DFT results

According to r2SCAN, a (010) slab of Mn6V5Si (Cmmm) (18.0 Å slab) (remark: doubtful) has an electron work function of 4.71 eV.
At the PBEsol level, a neutral Co vacancy in Ca2CoWO6 (P21/c) (40-atom cell) shows a computed highest occupied to lowest unoccupied eigenvalue gap of 0.000 eV.
According to v2-sregTM, Y5N (R-3m) has a density of states within about 0.2 eV of the Fermi energy of 1.075 states/eV per atom.
At the PBEsol level, the (001) surface of TiAl12 (Im-3) (11.4 Å film) shows a density of states within about 0.2 eV of the Fermi energy of 0.512 states/eV per atom.
At the PBEsol level, AlIn4BP4As2 (P1) shows an enthalpy of formation of -0.16 eV atom⁻¹.
According to PBEsol, the (110) surface of NiAlGe (F-43m) (3.9 Å film) (remark: doubtful) has an electron work function of 4.71 eV.
At the PET-MAD-S 1.6 (machine-learned potential) level, a germanium-for-gallium substitution (site 1 of 3) in Al4Ga3N7 (Cm) (1 in every 6 substituted) shows a substitutional energy of 0.61 eV.
At the PBEsol level, W substituting for Pd (4-fold site) in Pd2Si (P31m) (1 in 18) shows a density of states within about 0.4 eV of the Fermi energy of 0.349 states/eV per atom.
At the r2SCAN level, Cd substituting for Au in Pt3Au2 (P-3m1) (1 in 14) shows a cell parameter a of 2.799 Å, a lattice constant c of 11.91 Å, a ⟨d⟩ from the doped site to its 12 NNs of 2.841 Å and a lattice volume change on a per-atom basis of 0.139 %.
At the r2SCAN level, a neutral vacant barium site in Nb3ScBa4O12 (Im-3m) (supercell of 40 atoms) shows a mean outward displacement of first-shell atoms from the defect site of 0.064 Å and a largest displacement magnitude among host-lattice atoms of 0.090 Å.
At the PET-MAD-S 1.6 (machine-learned potential) level, Pt2IrLa3 (C2/m) shows a cell volume per atom of 25.8 A^3/atom.
As measured, MgSe (zincblende, F-43m) has a band gap of 4.0 eV. According to PBEsol, MgSe (R3m) has a computed width of the largest electronic gap close to EF of 2.517 eV and a computed highest occupied to lowest unoccupied eigenvalue gap of 2.517 eV.
According to r2SCAN, ZrWAg (P4/nmm) has a cell parameter a of 3.166 Å, a lattice constant c of 11.21 Å, a ρ of 11.32 g/cm3, a mean nearest-neighbour distance of 2.820 Å and an average distance from Zr to its 14 nearest neighbors of 3.134 Å.
At the r2SCAN level, a thallium-for-cadmium substitution in CdMg2Se2Te (Cm) (1 in every 6 substituted) shows a substitutional energy of 1.36 eV.
At the PBEsol level, a neutral As-on-Sb antisite (site 1 of 3) in InGa5As3Sb3 (Pmm2) (24-atom cell, from the pure elements) shows a defect formation enthalpy ΔHf of -0.40 eV.
According to r2SCAN, a bismuth-for-tin substitution in SnAg2BeSe4 (I-42m) (1 in every 4 substituted) has a computed highest occupied to lowest unoccupied eigenvalue gap of 0.000 eV.
At the r2SCAN+SOC level, a neutral native platinum interstitial in Pt3Ba2 (C2/c) (supercell of 30 atoms) shows a density of states within about 0.4 eV of the Fermi energy of 0.339 states/eV per atom.
According to optPBE-vdW, Mn substituting for Cu in stannite Cu2HgSnSe4 (I-42m) (1 in 8) (remark: doubtful: it includes the strain energy of another functional's geometry) has a substitutional energy of -0.07 eV.
According to B1WC, a neutral O interstitial in NaBe4As3 (R-3m) (32-atom cell) has a computed width of the largest electronic gap close to EF of 1.447 eV and a computed highest occupied to lowest unoccupied eigenvalue gap of 1.447 eV.
According to r2SCAN, a (110) slab of Ag5Pt3 (P4/mmm) (5.9 Å slab) has a density of states within about 0.2 eV of the Fermi energy of 0.743 states/eV per atom.
At the optPBE-vdW level, a (10-10) film of Zr6VGa2 (about 13 Å thick (on the ordered crystal's own axes), with In for the outermost Ga) shows a computed energy gap of 0.00 eV.
At the r2SCAN level, a (0001) slab of Cu3Pd3Pt (R-3) (8.7 Å slab) shows a mean nearest-neighbour distance of 2.604 Å, a separation of the film's two opposite outermost atomic planes of 6.642 Å and a smallest interatomic separation of 2.584 Å.
At the PBEsol level, a film with its surfaces parallel to the (001) planes of PtCa2As2 (film thickness ~10 Å, plane indexed on the ordered lattice, Sb replacing the outermost As atoms) shows an electron work function of 4.66 eV.
According to mBEEF, a neutral N interstitial in Zr6RhAs2 (P31m) (27-atom cell) has a density of states within about 0.4 eV of the Fermi energy of 0.649 states/eV per atom.